Fe$_2$CoAl (F-43m, no. 216) / r²SCAN / rigidity modulus: 63.0 GPa / modulus of elasticity in tension: 168 GPa / Poisson's ratio ν: 0.33 / crystallographic density D$_x$: 7.04 g/cm3 / bulk modulus of elasticity: 167 GPa / universal anisotropic index: 5.4
BaTl$_3$ (Cmcm, no. 63) / r²SCAN / rigidity modulus: 13.0 GPa / modulus of elasticity in tension: 34.0 GPa / Poisson's ratio ν: 0.31 / crystallographic density D$_x$: 9.44 g/cm3 / bulk modulus of elasticity: 30.0 GPa / universal anisotropic index: 0.12
NbVO$_4$ (C2/c, no. 15) / r2SCAN+U / rigidity modulus: 43.0 GPa / modulus of elasticity in tension: 120 GPa / Poisson's ratio ν: 0.39 / crystallographic density D$_x$: 5.65 g/cm3 / bulk modulus of elasticity: 161 GPa / universal anisotropic index: 20
Ba$_3$AsS (P2$_1$/m, no. 11) / r2SCAN+rVV10 / rigidity modulus: 15.4 GPa / modulus of elasticity in tension: 39.6 GPa / Poisson's ratio ν: 0.28 / crystallographic density D$_x$: 4.42 g/cm3 / bulk modulus of elasticity: 30.4 GPa / universal anisotropic index: 1.4
CdSnAsP (R3m) / r2SCAN+rVV10 / rigidity modulus: 23.2 GPa / modulus of elasticity in tension: 61.4 GPa / Poisson's ratio ν: 0.32 / crystallographic density D$_x$: 5.23 g/cm3 / bulk modulus of elasticity: 57.3 GPa / universal anisotropic index: 0.81
SmZn$_2$Al$_2$ (I4/mmm, no. 139) / r²SCAN / rigidity modulus: 57.0 GPa / modulus of elasticity in tension: 141 GPa / Poisson's ratio ν: 0.23 / crystallographic density D$_x$: 5.99 g/cm3 / bulk modulus of elasticity: 87.9 GPa / universal anisotropic index: 0.39
CaRhSi$_3$ (I4mm, no. 107) / r²SCAN / rigidity modulus: 39.8 GPa / modulus of elasticity in tension: 107 GPa / Poisson's ratio ν: 0.34 / crystallographic density D$_x$: 4.41 g/cm3 / bulk modulus of elasticity: 109 GPa / universal anisotropic index: 0.55
ZnBeTe2 (R3m) / r2SCAN+rVV10 / rigidity modulus: 31.7 GPa / modulus of elasticity in tension: 80.0 GPa / Poisson's ratio ν: 0.26 / crystallographic density D$_x$: 5.42 g/cm3 / bulk modulus of elasticity: 55.9 GPa / universal anisotropic index: 0.49
LiNb$_3$Cl$_8$ (Cmce, no. 64) / r²SCAN / rigidity modulus: 13.4 GPa / modulus of elasticity in tension: 34.0 GPa / Poisson's ratio ν: 0.27 / crystallographic density D$_x$: 3.27 g/cm3 / bulk modulus of elasticity: 24.1 GPa / universal anisotropic index: 0.11
Y$_2$TiPt$_3$Ge$_4$ (P-4m2, no. 115) / r²SCAN / rigidity modulus: 35.1 GPa / modulus of elasticity in tension: 97.1 GPa / Poisson's ratio ν: 0.38 / crystallographic density D$_x$: 9.84 g/cm3 / bulk modulus of elasticity: 136 GPa / universal anisotropic index: 0.13
TiIn (P4/mmm, no. 123) / r²SCAN / rigidity modulus: 57.2 GPa / modulus of elasticity in tension: 143 GPa / Poisson's ratio ν: 0.25 / crystallographic density D$_x$: 6.98 g/cm3 / bulk modulus of elasticity: 94.1 GPa / universal anisotropic index: 0.59
Sr2Ga2Al (C2/m) / r²SCAN / rigidity modulus: 27.1 GPa / modulus of elasticity in tension: 66.0 GPa / Poisson's ratio ν: 0.22 / crystallographic density D$_x$: 4.00 g/cm3 / bulk modulus of elasticity: 38.0 GPa / universal anisotropic index: 0.41
Mg$_3$IrPd$_2$Sn$_3$ (P-62m, no. 189) / r²SCAN / rigidity modulus: 21.9 GPa / modulus of elasticity in tension: 61.0 GPa / Poisson's ratio ν: 0.39 / crystallographic density D$_x$: 8.35 g/cm3 / bulk modulus of elasticity: 93.9 GPa / universal anisotropic index: 0.96
YHf$_4$Ru$_5$ (P4/mmm, no. 123) / r²SCAN / rigidity modulus: 94.4 GPa / modulus of elasticity in tension: 242 GPa / Poisson's ratio ν: 0.28 / crystallographic density D$_x$: 12.5 g/cm3 / bulk modulus of elasticity: 185 GPa / universal anisotropic index: 0.38
CuNi$_2$(PO$_4$)$_2$ (P2$_1$/c, no. 14) / r2SCAN+U / rigidity modulus: 56.9 GPa / modulus of elasticity in tension: 145 GPa / Poisson's ratio ν: 0.27 / crystallographic density D$_x$: 4.35 g/cm3 / bulk modulus of elasticity: 105 GPa / universal anisotropic index: 0.40
Ti$_2$PdGe$_2$ (C2/m, no. 12) / r²SCAN / rigidity modulus: 51.3 GPa / modulus of elasticity in tension: 138 GPa / Poisson's ratio ν: 0.34 / crystallographic density D$_x$: 7.21 g/cm3 / bulk modulus of elasticity: 147 GPa / universal anisotropic index: 0.96
ZnNi4O8 (R-3m) / r2SCAN+U / rigidity modulus: 64.7 GPa / modulus of elasticity in tension: 166 GPa / Poisson's ratio ν: 0.28 / crystallographic density D$_x$: 5.20 g/cm3 / bulk modulus of elasticity: 117 GPa / universal anisotropic index: 2.0
Ca$_2$Pd$_6$BSb (R-3m, no. 166) / r²SCAN / rigidity modulus: 34.9 GPa / modulus of elasticity in tension: 93.9 GPa / Poisson's ratio ν: 0.34 / crystallographic density D$_x$: 7.56 g/cm3 / bulk modulus of elasticity: 100 GPa / universal anisotropic index: 0.72
CrPtGa (Cm, no. 8) / r²SCAN / rigidity modulus: 62.5 GPa / modulus of elasticity in tension: 164 GPa / Poisson's ratio ν: 0.32 / crystallographic density D$_x$: 12 g/cm3 / bulk modulus of elasticity: 146 GPa / universal anisotropic index: 0.77
La$_4$AsTe$_7$ (P-4m2, no. 115) / r2SCAN+rVV10 / rigidity modulus: 31.8 GPa / modulus of elasticity in tension: 81.2 GPa / Poisson's ratio ν: 0.28 / crystallographic density D$_x$: 6.83 g/cm3 / bulk modulus of elasticity: 60.8 GPa / universal anisotropic index: 0.24
Cu(NO3)2 (Pmn21) / r²SCAN / rigidity modulus: 11.2 GPa / modulus of elasticity in tension: 27.5 GPa / Poisson's ratio ν: 0.23 / crystallographic density D$_x$: 2.64 g/cm3 / bulk modulus of elasticity: 16.0 GPa / universal anisotropic index: 2.6
BaSeF (C2/m, no. 12) / r2SCAN+rVV10 / rigidity modulus: 23.3 GPa / modulus of elasticity in tension: 60.0 GPa / Poisson's ratio ν: 0.29 / crystallographic density D$_x$: 5.40 g/cm3 / bulk modulus of elasticity: 46.3 GPa / universal anisotropic index: 0.66
Y$_4$CuGa$_{12}$ (Im-3m, no. 229) / r²SCAN / rigidity modulus: 42.5 GPa / modulus of elasticity in tension: 108 GPa / Poisson's ratio ν: 0.28 / crystallographic density D$_x$: 6.62 g/cm3 / bulk modulus of elasticity: 80.5 GPa / universal anisotropic index: 0.14
Ti$_3$C$_2$Sb (P6$_3$/mmc, no. 194) / r²SCAN / rigidity modulus: 97.3 GPa / modulus of elasticity in tension: 245 GPa / Poisson's ratio ν: 0.26 / crystallographic density D$_x$: 6.04 g/cm3 / bulk modulus of elasticity: 169 GPa / universal anisotropic index: 0.08
Mg2NbMoO6 (R3) / r2SCAN+U / rigidity modulus: 90.4 GPa / modulus of elasticity in tension: 232 GPa / Poisson's ratio ν: 0.29 / crystallographic density D$_x$: 4.99 g/cm3 / bulk modulus of elasticity: 180 GPa / universal anisotropic index: 0.22
Sc$_3$Ti$_5$N$_8$ (R-3m, no. 166) / r²SCAN / rigidity modulus: 195 GPa / modulus of elasticity in tension: 469 GPa / Poisson's ratio ν: 0.20 / crystallographic density D$_x$: 5.01 g/cm3 / bulk modulus of elasticity: 264 GPa / universal anisotropic index: 0.01
Ca$_2$Pd$_3$Ga (R-3m, no. 166) / r²SCAN / rigidity modulus: 37.0 GPa / modulus of elasticity in tension: 98.2 GPa / Poisson's ratio ν: 0.33 / crystallographic density D$_x$: 6.93 g/cm3 / bulk modulus of elasticity: 95.2 GPa / universal anisotropic index: 0.92
PuCl$_3$ (P6$_3$/m, no. 176) / r²SCAN / rigidity modulus: 20.3 GPa / modulus of elasticity in tension: 52.0 GPa / Poisson's ratio ν: 0.28 / crystallographic density D$_x$: 5.71 g/cm3 / bulk modulus of elasticity: 38.1 GPa / universal anisotropic index: 0.54; vs experimental value: density 5.7 g/cm³ (298 K, X-ray)
Zr$_3$NiRu$_2$ (P4/mmm, no. 123) / r²SCAN / rigidity modulus: 72.4 GPa / modulus of elasticity in tension: 190 GPa / Poisson's ratio ν: 0.31 / crystallographic density D$_x$: 8.69 g/cm3 / bulk modulus of elasticity: 171 GPa / universal anisotropic index: 0.20
Rb$_2$PbCl$_6$ (Fm-3m, no. 225) / r2SCAN+rVV10 / rigidity modulus: 9.2 GPa / modulus of elasticity in tension: 23.6 GPa / Poisson's ratio ν: 0.28 / crystallographic density D$_x$: 3.77 g/cm3 / bulk modulus of elasticity: 18.0 GPa / universal anisotropic index: 0.58
ScZnAlSn (Pmmm) / r²SCAN / rigidity modulus: 46.5 GPa / modulus of elasticity in tension: 117 GPa / Poisson's ratio ν: 0.26 / crystallographic density D$_x$: 5.72 g/cm3 / bulk modulus of elasticity: 80.0 GPa / universal anisotropic index: 0.05
Sr$_3$SnSe$_4$ (Pmm2, no. 25) / r2SCAN+rVV10 / rigidity modulus: 26.5 GPa / modulus of elasticity in tension: 66.4 GPa / Poisson's ratio ν: 0.25 / crystallographic density D$_x$: 4.85 g/cm3 / bulk modulus of elasticity: 44.5 GPa / universal anisotropic index: 1.1